Calculations on O6PdSr2Te [C2/m, #12] with GGA-PBEsol yield an E_form of -1.86 eV atom⁻¹.

Calculations on NSSc4 [C2/m, #12] with DFT-LDA (remark: doubtful: it includes the strain energy of another functional's geometry) yield an E_form of -1.49 eV atom⁻¹.

Calculations on AlBa2Pd6Sb [R-3m, #166] with vdW-DF3-opt2 (remark: doubtful: it includes the strain energy of another functional's geometry) yield an E_form of -0.61 eV atom⁻¹.

With r2SCAN+rVV10, we obtain for lead(II) oxide (PbO) [P63mc, #186] an E_form of -1.19 eV atom⁻¹. Experimentally, PbO (α, tetragonal, P4/nmm) has a formation enthalpy of -219 kJ/mol.

Calculations on Al5Sb3Se3 [Pmm2, #25] with AM05 (remark: doubtful: it includes the strain energy of another functional's geometry) yield an E_form of -0.39 eV atom⁻¹.

Calculations on In6GaAs7 [R3m] with PET-OMat-S (machine-learned potential) yield an E_form of -0.24 eV atom⁻¹.

Calculations on HfMo3V8 [P3m1, #156] with PET-OMat-S (machine-learned potential) yield an E_form of 0.00 eV atom⁻¹.

With GGA-PBEsol, we obtain for AlO2SY [P4mm, #99] an E_form of -2.86 eV atom⁻¹.

Calculations on LaPt4Zn2Al [R-3m] with r²SCAN yield an E_form of -0.90 eV atom⁻¹.

Calculations on Mn2Ti7 [C2/m, #12] with r2SCAN-L (remark: doubtful: it includes the strain energy of another functional's geometry) yield an E_form of -0.13 eV atom⁻¹.

With PET-OMAD-S (machine-learned potential), we obtain for CaLa2Te3 [P-3m1, #164] an E_form of -1.48 eV atom⁻¹.

With GGA-PBEsol, we obtain for AsB2Ga4N4P [Cm, #8] an E_form of -0.40 eV atom⁻¹.

Calculations on BaIn4P4Sr [P2/m, #10] with r²SCAN yield an E_form of -0.76 eV atom⁻¹.

With WC, we obtain for RbCdInI6 [P312] (remark: doubtful: it includes the strain energy of another functional's geometry) an E_form of -0.91 eV atom⁻¹.

With HSE, we obtain for Nb8TaTi2 [C2/m, #12] (remark: doubtful: it includes the strain energy of another functional's geometry) an E_form of 0.04 eV atom⁻¹.

With DFT-LDA, we obtain for GeK2PbSe4Sn [Cm, #8] (remark: doubtful: it includes the strain energy of another functional's geometry) an E_form of -0.66 eV atom⁻¹.

Calculations on Mo2V [Cmcm, #63] with DFT-LDA (remark: doubtful: it includes the strain energy of another functional's geometry) yield an E_form of -0.10 eV atom⁻¹.

Calculations on Ga2Mg3N8P2Zn [P1, #1] with r2SCAN+D3(BJ)-ATM yield an E_form of -0.92 eV atom⁻¹.

With r²SCAN, we obtain for HfPd2Cu [Pmmn] an E_form of -0.63 eV atom⁻¹.

With HSE, we obtain for Au3Sn3Sr [Pmmn, #59] (remark: doubtful: it includes the strain energy of another functional's geometry) an E_form of -0.42 eV atom⁻¹.

Calculations on Ga2SeTe2 [Cc, #9] with r²SCAN yield an E_form of -0.50 eV atom⁻¹.

With DFT-LDA, we obtain for Zr3Ti3Ge2Si [P-62m] (remark: doubtful: it includes the strain energy of another functional's geometry) an E_form of -0.84 eV atom⁻¹.

With r²SCAN, we obtain for ScGaN2 [R-3m] an E_form of -1.18 eV atom⁻¹.

Calculations on Al3In5Pt6Si [R3, #146] with HSE yield an E_form of -0.74 eV atom⁻¹.

With MS-B86bl, we obtain for Zr3TaSe7Te [Cm] (remark: doubtful: it includes the strain energy of another functional's geometry) an E_form of -1.10 eV atom⁻¹.

With r²SCAN, we obtain for Cu4PtTi [F-43m, #216] an E_form of -0.30 eV atom⁻¹.

Calculations on Rb4SSe4Te [Cm, #8] with MS2 (remark: doubtful: it includes the strain energy of another functional's geometry) yield an E_form of -0.90 eV atom⁻¹.

With HSE, we obtain for GaPd3Sn2Sr3 [Amm2, #38] an E_form of -0.77 eV atom⁻¹.

Calculations on Al3AuGa3La [P4mm, #99] with HSE (remark: doubtful: it includes the strain energy of another functional's geometry) yield an E_form of -0.48 eV atom⁻¹.

Calculations on Co2CuZr3 [P4/mmm, #123] with GGA-PBEsol yield an E_form of -0.23 eV atom⁻¹.

With PET-OMat-S (machine-learned potential), we obtain for BiInSb [P63/mmc, #194] an E_form of 0.09 eV atom⁻¹.

Calculations on GeHg2O6Si [R-3, #148] with r²SCAN yield an E_form of -1.38 eV atom⁻¹.